Calculated properties

optPBE-vdW predicts that Rb₂Li₄PSb (Pmm2) has a bulk modulus B0 of 19 GPa.
SevenNet-l3i5 (machine-learned potential) gives RbSrCaO6I (R3) a bulk modulus B0 of 56 GPa.
vdW-DF3-opt1 gives TiSiO4 (Cmmm) a bulk modulus B0 of 257 GPa.
DFT-PBEsol gives V₂WO₈ (Cm) a bulk modulus B0 of 105 GPa.
MACE-MPA-0+D3(BJ) (machine-learned potential) predicts that Sr₆SnGeO₂ (Fm-3m) has a bulk modulus B0 of 50 GPa.
DFT-PBEsol gives Gd₃ScO (Pm-3m) (remark: not the ground state) a bulk modulus B0 of 69 GPa.
MACE-MPA-0 (machine-learned potential) gives Rb₂NaRhH₆ (P-3m1) a bulk modulus B0 of 15 GPa.
DFT-PBEsol predicts that Cu₂CdSiSSe₃ (Cm) has a bulk modulus B0 of 73 GPa.
DFT-HSE06 predicts that CsHHfF₆ (P1) has a bulk modulus B0 of 5 GPa.
DFT-PBEsol predicts that LiAgAl2S4 (I-4) has a bulk modulus B0 of 59 GPa.
DFT-HSE06 predicts that MgZnAl (P-62m) has a bulk modulus B0 of 61 GPa.
SevenNet-l3i5 (machine-learned potential) gives Au₄Ag₃ (I4/mmm) a bulk modulus B0 of 117 GPa.
DFT-PBEsol gives Y₂SnSe₄ (C2/m) a bulk modulus B0 of 44 GPa.
PET-OMat-S (machine-learned potential) predicts that Cu₃AsSe₃S (R3m) has a bulk modulus B0 of 66 GPa.
DFT-PBEsol predicts that WTiSi₂ (P2₁/m) has a bulk modulus B0 of 197 GPa.
SevenNet-l3i5 (machine-learned potential) gives Sc₂InAlN₄ (P3m1) a bulk modulus B0 of 140 GPa.